Computed values

[r2SCAN + transition-state theory with r2SCAN vibrations] Pt2Si in I4/mmm, 0.2 at.% excess Si (remark: this method missed its lab check on diffusion in compounds; a lower path may exist): Ea(Si, ∥ c, 300 °C) for net transport, non-tracer = 1.09 eV, lg D of Si parallel to c at 100 °C, mass-transport diffusivity rather than tracer diffusivity, D in cm² s⁻¹ = -20.0, lg D of Si parallel to c at 300 °C, mass-transport diffusivity rather than tracer diffusivity, D in cm² s⁻¹ = -14.8, lg D of Si parallel to c at 400 °C, mass-transport diffusivity rather than tracer diffusivity, D in cm² s⁻¹ = -13.4, pre-exponential factor of the net-transport (non-tracer) diffusion coefficient of Si along the c axis = 6e-06 cm²/s, activation volume for net-transport (non-tracer) diffusion of Si along the c axis = 0.40 atomic volumes
[PBEsol + transition-state theory with r2SCAN vibrations] lanthanum disilicide (LaSi₂) in #141, 0.2 at% La above stoichiometry (remark: the same calculation in r2SCAN missed its lab check on diffusion in compounds; leaves out a mechanism that could be faster; a lower path may exist): Ea(Si, ∥ c, 300 °C) for net transport, non-tracer = 0.35 eV, lg D of Si parallel to c at 100 °C, mass-transport diffusivity rather than tracer diffusivity, D in cm² s⁻¹ = -8.6, lg D of Si parallel to c at 300 °C, mass-transport diffusivity rather than tracer diffusivity, D in cm² s⁻¹ = -6.9, lg D of Si parallel to c at 400 °C, mass-transport diffusivity rather than tracer diffusivity, D in cm² s⁻¹ = -6.5
[PBEsol + transition-state theory with r2SCAN vibrations] palladium monosilicide (PdSi) in #62, 0.2 at% Si above stoichiometry (remark: the same calculation in r2SCAN missed its lab check on diffusion in compounds; a lower path may exist): -d ln D/d(1/kBT) at 300 °C, D being the net-transport (not tracer) diffusivity of Si along a = 2.55 eV, log₁₀ of the a-axis Si diffusivity for net mass transport (not the tracer diffusivity) in cm²/s at 100 °C = -34.5, log₁₀ of the a-axis Si diffusivity for net mass transport (not the tracer diffusivity) in cm²/s at 300 °C = -23.8, log₁₀ of the a-axis Si diffusivity for net mass transport (not the tracer diffusivity) in cm²/s at 400 °C = -20.4
[RPBE + transition-state theory with r2SCAN vibrations] calcium monosilicide (CaSi) in #63, 0.2 at% Si above stoichiometry (remark: the same calculation in r2SCAN missed its lab check on diffusion in compounds; a lower path may exist): -d ln D/d(1/kBT) at 300 °C, D being the net-transport (not tracer) diffusivity of Si along a = 0.90 eV, log₁₀ of the a-axis Si diffusivity for net mass transport (not the tracer diffusivity) in cm²/s at 100 °C = -18.6, log₁₀ of the a-axis Si diffusivity for net mass transport (not the tracer diffusivity) in cm²/s at 300 °C = -14.3, log₁₀ of the a-axis Si diffusivity for net mass transport (not the tracer diffusivity) in cm²/s at 400 °C = -13.1
[PBEsol + transition-state theory with r2SCAN vibrations] TiSi2 in Fddd, 0.2 at.% excess Ti, with a the shortest axis and c the longest (remark: the same calculation in r2SCAN missed its lab check on diffusion in compounds; leaves out a mechanism that could be faster; a lower path may exist): -d ln D/d(1/kBT) at 300 °C, D being the net-transport (not tracer) diffusivity of Si along a = 2.38 eV, log₁₀ of the a-axis Si diffusivity for net mass transport (not the tracer diffusivity) in cm²/s at 100 °C = -34.0, log₁₀ of the a-axis Si diffusivity for net mass transport (not the tracer diffusivity) in cm²/s at 300 °C = -22.8, log₁₀ of the a-axis Si diffusivity for net mass transport (not the tracer diffusivity) in cm²/s at 400 °C = -19.7
[r2SCAN + transition-state theory with r2SCAN vibrations] dipalladium silicide (Pd₂Si) in #189, 0.2 at% Pd above stoichiometry (remark: this method missed its lab check on diffusion in compounds; the crystal distorts easily, so it may depend on the cell; a lower path may exist): Ea(Si, ∥ c, 300 °C) for net transport, non-tracer = 0.44 eV, activation volume for net-transport (non-tracer) diffusion of Si along the c axis = 0.46 atomic volumes
[r2SCAN + transition-state theory with r2SCAN vibrations] rhodium monosilicide (RhSi) in #198, 0.2 at% Rh above stoichiometry (remark: this method missed its lab check on diffusion in compounds; a lower path may exist): -d ln D/d(1/kBT) at 300 °C, D being the net-transport (not tracer) diffusivity of Si = 0.77 eV, log10 D_Si (cm²/s) at 100 °C, net transport, not tracer = -14.0, log10 D_Si (cm²/s) at 300 °C, net transport, not tracer = -10.2, log10 D_Si (cm²/s) at 400 °C, net transport, not tracer = -9.2, frequency factor D0 for net Si transport (not the tracer value) = 0.0003 cm²/s, ΔV* for Si diffusion (net transport, not tracer) = 0.62 atomic volumes
[PBEsol + transition-state theory with r2SCAN vibrations] calcium disilicide (CaSi₂) in #166, 0.2 at% Ca above stoichiometry (remark: the same calculation in r2SCAN missed its lab check on diffusion in compounds; a lower path may exist; may not be converged with the cell's size): Ea(Si, ∥ c, 300 °C) for net transport, non-tracer = 4.11 eV, lg D of Si parallel to c at 100 °C, mass-transport diffusivity rather than tracer diffusivity, D in cm² s⁻¹ = -56.3, lg D of Si parallel to c at 300 °C, mass-transport diffusivity rather than tracer diffusivity, D in cm² s⁻¹ = -36.7, lg D of Si parallel to c at 400 °C, mass-transport diffusivity rather than tracer diffusivity, D in cm² s⁻¹ = -31.4
[PBEsol + transition-state theory with r2SCAN vibrations] zirconium disilicide (ZrSi₂) in #63, ideal stoichiometry (remark: the same calculation in r2SCAN missed its lab check on diffusion in compounds; a lower path may exist): Ea(Si, ∥ c, 300 °C) for net transport, non-tracer = 1.62 eV, lg D of Si parallel to c at 100 °C, mass-transport diffusivity rather than tracer diffusivity, D in cm² s⁻¹ = -24.2, lg D of Si parallel to c at 300 °C, mass-transport diffusivity rather than tracer diffusivity, D in cm² s⁻¹ = -16.6, lg D of Si parallel to c at 400 °C, mass-transport diffusivity rather than tracer diffusivity, D in cm² s⁻¹ = -14.4
[r2SCAN + transition-state theory with r2SCAN vibrations] TaSi2 in P6222, 0.2 at.% excess Ta (remark: this method missed its lab check on diffusion in compounds; a lower path may exist): Ea of Si net-transport diffusivity (not tracer) at 300 °C, ⊥ c = 1.51 eV, common logarithm of the basal-plane net-transport diffusivity (not the tracer value) of silicon in cm²/s at 100 °C = -23.3, common logarithm of the basal-plane net-transport diffusivity (not the tracer value) of silicon in cm²/s at 300 °C = -16.2, common logarithm of the basal-plane net-transport diffusivity (not the tracer value) of silicon in cm²/s at 400 °C = -14.2, frequency factor D0 for net silicon transport perpendicular to the c axis (not tracer diffusion) = 0.001 cm²/s, Va of basal-plane D_Si (net-transport diffusivity, not tracer) = 0.74 atomic volumes
[r2SCAN + transition-state theory with r2SCAN vibrations] dizirconium silicide (Zr₂Si) in #140, ideal stoichiometry (remark: this method missed its lab check on diffusion in compounds; a lower path may exist): Ea(Si, ∥ c, 300 °C) for net transport, non-tracer = 4.12 eV, lg D of Si parallel to c at 100 °C, mass-transport diffusivity rather than tracer diffusivity, D in cm² s⁻¹ = -55.8, lg D of Si parallel to c at 300 °C, mass-transport diffusivity rather than tracer diffusivity, D in cm² s⁻¹ = -36.4, lg D of Si parallel to c at 400 °C, mass-transport diffusivity rather than tracer diffusivity, D in cm² s⁻¹ = -31.0, pre-exponential factor of the net-transport (non-tracer) diffusion coefficient of Si along the c axis = 0.7 cm²/s, activation volume for net-transport (non-tracer) diffusion of Si along the c axis = 0.53 atomic volumes
[PBEsol + transition-state theory with r2SCAN vibrations] ScSi in Cmcm, 0.2 at.% excess Si (remark: the same calculation in r2SCAN missed its lab check on diffusion in compounds; a lower path may exist): -d ln D/d(1/kBT) at 300 °C, D being the net-transport (not tracer) diffusivity of Si along a = 2.51 eV, log₁₀ of the a-axis Si diffusivity for net mass transport (not the tracer diffusivity) in cm²/s at 100 °C = -39.9, log₁₀ of the a-axis Si diffusivity for net mass transport (not the tracer diffusivity) in cm²/s at 300 °C = -28.1, log₁₀ of the a-axis Si diffusivity for net mass transport (not the tracer diffusivity) in cm²/s at 400 °C = -24.8
[RPBE + transition-state theory with r2SCAN vibrations] trinickel silicide (Ni₃Si) in #221, ideal stoichiometry (remark: the same calculation in r2SCAN missed its lab check on diffusion in compounds; uses lower magnetic states in which it wasn't relaxed): -d ln D/d(1/kBT) at 300 °C, D being the net-transport (not tracer) diffusivity of Si = 3.19 eV, log10 D_Si (cm²/s) at 100 °C, net transport, not tracer = -42.7, log10 D_Si (cm²/s) at 300 °C, net transport, not tracer = -27.6, log10 D_Si (cm²/s) at 400 °C, net transport, not tracer = -23.4
[RPBE + transition-state theory with r2SCAN vibrations] ruthenium monosilicide (RuSi) in #221, 0.2 at% Si above stoichiometry (remark: the same calculation in r2SCAN missed its lab check on diffusion in compounds; a lower path may exist): -d ln D/d(1/kBT) at 300 °C, D being the net-transport (not tracer) diffusivity of Si = 3.09 eV, log10 D_Si (cm²/s) at 100 °C, net transport, not tracer = -39.2, log10 D_Si (cm²/s) at 300 °C, net transport, not tracer = -24.6, log10 D_Si (cm²/s) at 400 °C, net transport, not tracer = -20.5
[PBEsol + transition-state theory with r2SCAN vibrations] vanadium disilicide (VSi₂) in #180, 0.2 at% V above stoichiometry (remark: the same calculation in r2SCAN missed its lab check on diffusion in compounds; leaves out a mechanism that could be faster; a lower path may exist): Ea(Si, ∥ c, 300 °C) for net transport, non-tracer = 2.26 eV, lg D of Si parallel to c at 100 °C, mass-transport diffusivity rather than tracer diffusivity, D in cm² s⁻¹ = -32.8, lg D of Si parallel to c at 300 °C, mass-transport diffusivity rather than tracer diffusivity, D in cm² s⁻¹ = -22.1, lg D of Si parallel to c at 400 °C, mass-transport diffusivity rather than tracer diffusivity, D in cm² s⁻¹ = -19.2
[RPBE + transition-state theory with r2SCAN vibrations] Ta2Si in I4/mcm, 0.2 at.% excess Si (remark: the same calculation in r2SCAN missed its lab check on diffusion in compounds; a lower path may exist): Ea of Si net-transport diffusivity (not tracer) at 300 °C, ⊥ c = 4.48 eV, common logarithm of the basal-plane net-transport diffusivity (not the tracer value) of silicon in cm²/s at 100 °C = -65.9, common logarithm of the basal-plane net-transport diffusivity (not the tracer value) of silicon in cm²/s at 300 °C = -44.8, common logarithm of the basal-plane net-transport diffusivity (not the tracer value) of silicon in cm²/s at 400 °C = -38.9
[RPBE + transition-state theory with r2SCAN vibrations] Mo5Si3 in I4/mcm, 0.2 at.% excess Mo (remark: the same calculation in r2SCAN missed its lab check on diffusion in compounds; a lower path may exist): Ea(Si, ∥ c, 300 °C) for net transport, non-tracer = 1.54 eV, lg D of Si parallel to c at 100 °C, mass-transport diffusivity rather than tracer diffusivity, D in cm² s⁻¹ = -24.5, lg D of Si parallel to c at 300 °C, mass-transport diffusivity rather than tracer diffusivity, D in cm² s⁻¹ = -17.3, lg D of Si parallel to c at 400 °C, mass-transport diffusivity rather than tracer diffusivity, D in cm² s⁻¹ = -15.3
[PBEsol + transition-state theory with r2SCAN vibrations] hafnium monosilicide (HfSi) in #62, ideal stoichiometry (remark: the same calculation in r2SCAN missed its lab check on diffusion in compounds; a lower path may exist): Ea(Si, ∥ c, 300 °C) for net transport, non-tracer = 5.88 eV, lg D of Si parallel to c at 100 °C, mass-transport diffusivity rather than tracer diffusivity, D in cm² s⁻¹ = -79.3, lg D of Si parallel to c at 300 °C, mass-transport diffusivity rather than tracer diffusivity, D in cm² s⁻¹ = -51.6, lg D of Si parallel to c at 400 °C, mass-transport diffusivity rather than tracer diffusivity, D in cm² s⁻¹ = -43.9
[PBEsol + transition-state theory with r2SCAN vibrations] Rh2Si in Pnma, 0.2 at.% excess Rh (remark: the same calculation in r2SCAN missed its lab check on diffusion in compounds; a lower path may exist): Ea(Si, ∥ c, 300 °C) for net transport, non-tracer = 3.68 eV, lg D of Si parallel to c at 100 °C, mass-transport diffusivity rather than tracer diffusivity, D in cm² s⁻¹ = -51.8, lg D of Si parallel to c at 300 °C, mass-transport diffusivity rather than tracer diffusivity, D in cm² s⁻¹ = -34.8, lg D of Si parallel to c at 400 °C, mass-transport diffusivity rather than tracer diffusivity, D in cm² s⁻¹ = -29.9
[r2SCAN + transition-state theory with r2SCAN vibrations] titanium monosilicide (TiSi) in #62, ideal stoichiometry (remark: this method missed its lab check on diffusion in compounds; leaves out a mechanism that could be faster; a lower path may exist): Ea of the net-transport (non-tracer) diffusivity of Si along b at 300 °C = 3.10 eV, log₁₀(Db / cm² s⁻¹) for net Si transport at 100 °C (non-tracer) = -43.3, log₁₀(Db / cm² s⁻¹) for net Si transport at 300 °C (non-tracer) = -28.6, log₁₀(Db / cm² s⁻¹) for net Si transport at 400 °C (non-tracer) = -24.6, frequency factor D0 of the silicon net-transport diffusivity (not the tracer value), b-axis direction = 0.05 cm²/s, activation volume of the non-tracer, net-transport diffusivity of Si in the [010] direction = 0.82 atomic volumes
[PBEsol + transition-state theory with r2SCAN vibrations] zirconium monosilicide (ZrSi) in #63, 0.2 at% Si above stoichiometry (remark: the same calculation in r2SCAN missed its lab check on diffusion in compounds; a lower path may exist): -d ln D/d(1/kBT) at 300 °C, D being the net-transport (not tracer) diffusivity of Si along a = 3.49 eV, log₁₀ of the a-axis Si diffusivity for net mass transport (not the tracer diffusivity) in cm²/s at 100 °C = -53.2, log₁₀ of the a-axis Si diffusivity for net mass transport (not the tracer diffusivity) in cm²/s at 300 °C = -36.8, log₁₀ of the a-axis Si diffusivity for net mass transport (not the tracer diffusivity) in cm²/s at 400 °C = -32.2
[r2SCAN + transition-state theory with r2SCAN vibrations] IrSi in Pnma, 0.2 at.% excess Si (remark: this method missed its lab check on diffusion in compounds; the perfect crystal would probably distort at 0 K; the crystal distorts easily, so it may depend on the cell; may not be converged with the cell's size; a lower path may exist): Ea of the net-transport (non-tracer) diffusivity of Si along b at 300 °C = 2.02 eV, log₁₀(Db / cm² s⁻¹) for net Si transport at 100 °C (non-tracer) = -32.0, log₁₀(Db / cm² s⁻¹) for net Si transport at 300 °C (non-tracer) = -22.4, log₁₀(Db / cm² s⁻¹) for net Si transport at 400 °C (non-tracer) = -19.8, frequency factor D0 of the silicon net-transport diffusivity (not the tracer value), b-axis direction = 2e-05 cm²/s, activation volume of the non-tracer, net-transport diffusivity of Si in the [010] direction = -0.09 atomic volumes
[r2SCAN + transition-state theory with r2SCAN vibrations] trimolybdenum silicide (Mo₃Si) in #223, 0.2 at% Si above stoichiometry (remark: this method missed its lab check on diffusion in compounds; a lower path may exist): -d ln D/d(1/kBT) at 300 °C, D being the net-transport (not tracer) diffusivity of Si = 3.04 eV, log10 D_Si (cm²/s) at 100 °C, net transport, not tracer = -45.9, log10 D_Si (cm²/s) at 300 °C, net transport, not tracer = -31.6, log10 D_Si (cm²/s) at 400 °C, net transport, not tracer = -27.6, frequency factor D0 for net Si transport (not the tracer value) = 1e-05 cm²/s, ΔV* for Si diffusion (net transport, not tracer) = 0.77 atomic volumes
[PBEsol + transition-state theory with r2SCAN vibrations] LuSi in Cmcm, 0.2 at.% excess Lu (remark: the same calculation in r2SCAN missed its lab check on diffusion in compounds; a lower path may exist): Ea of the net-transport (non-tracer) diffusivity of Si along b at 300 °C = 3.96 eV, log₁₀(Db / cm² s⁻¹) for net Si transport at 100 °C (non-tracer) = -55.2, log₁₀(Db / cm² s⁻¹) for net Si transport at 300 °C (non-tracer) = -36.5, log₁₀(Db / cm² s⁻¹) for net Si transport at 400 °C (non-tracer) = -31.3
[PBEsol + transition-state theory with r2SCAN vibrations] Hf2Si in I4/mcm, stoichiometric crystal (remark: the same calculation in r2SCAN missed its lab check on diffusion in compounds; a lower path may exist): Ea of Si net-transport diffusivity (not tracer) at 300 °C, ⊥ c = 6.13 eV, common logarithm of the basal-plane net-transport diffusivity (not the tracer value) of silicon in cm²/s at 100 °C = -82.2, common logarithm of the basal-plane net-transport diffusivity (not the tracer value) of silicon in cm²/s at 300 °C = -53.3, common logarithm of the basal-plane net-transport diffusivity (not the tracer value) of silicon in cm²/s at 400 °C = -45.2
[RPBE + transition-state theory with r2SCAN vibrations] NbSi2 in P6222, 0.2 at.% excess Nb (remark: the same calculation in r2SCAN missed its lab check on diffusion in compounds; a lower path may exist): Ea of Si net-transport diffusivity (not tracer) at 300 °C, ⊥ c = 1.67 eV, common logarithm of the basal-plane net-transport diffusivity (not the tracer value) of silicon in cm²/s at 100 °C = -25.3, common logarithm of the basal-plane net-transport diffusivity (not the tracer value) of silicon in cm²/s at 300 °C = -17.4, common logarithm of the basal-plane net-transport diffusivity (not the tracer value) of silicon in cm²/s at 400 °C = -15.3
[RPBE + transition-state theory with r2SCAN vibrations] NiSi in Pnma, stoichiometric crystal (remark: the same calculation in r2SCAN missed its lab check on diffusion in compounds; a lower path may exist): Ea(Si, ∥ c, 300 °C) for net transport, non-tracer = 2.69 eV, lg D of Si parallel to c at 100 °C, mass-transport diffusivity rather than tracer diffusivity, D in cm² s⁻¹ = -37.3, lg D of Si parallel to c at 300 °C, mass-transport diffusivity rather than tracer diffusivity, D in cm² s⁻¹ = -24.7, lg D of Si parallel to c at 400 °C, mass-transport diffusivity rather than tracer diffusivity, D in cm² s⁻¹ = -21.1
[RPBE + transition-state theory with r2SCAN vibrations] Ru₂Si in #62, 0.2 at% Ru above stoichiometry (remark: the same calculation in r2SCAN missed its lab check on diffusion in compounds; a lower path may exist): Ea of the net-transport (non-tracer) diffusivity of Si along b at 300 °C = 3.33 eV, log₁₀(Db / cm² s⁻¹) for net Si transport at 100 °C (non-tracer) = -46.5, log₁₀(Db / cm² s⁻¹) for net Si transport at 300 °C (non-tracer) = -30.8, log₁₀(Db / cm² s⁻¹) for net Si transport at 400 °C (non-tracer) = -26.5
[r2SCAN + transition-state theory with r2SCAN vibrations] pentatungsten trisilicide (W₅Si₃) in #140, 0.2 at% Si above stoichiometry (remark: this method missed its lab check on diffusion in compounds; leaves out a mechanism that could be faster; a lower path may exist): Ea of Si net-transport diffusivity (not tracer) at 300 °C, ⊥ c = 4.86 eV, common logarithm of the basal-plane net-transport diffusivity (not the tracer value) of silicon in cm²/s at 100 °C = -68.2, common logarithm of the basal-plane net-transport diffusivity (not the tracer value) of silicon in cm²/s at 300 °C = -45.2, common logarithm of the basal-plane net-transport diffusivity (not the tracer value) of silicon in cm²/s at 400 °C = -38.9, frequency factor D0 for net silicon transport perpendicular to the c axis (not tracer diffusion) = 0.003 cm²/s, Va of basal-plane D_Si (net-transport diffusivity, not tracer) = -0.70 atomic volumes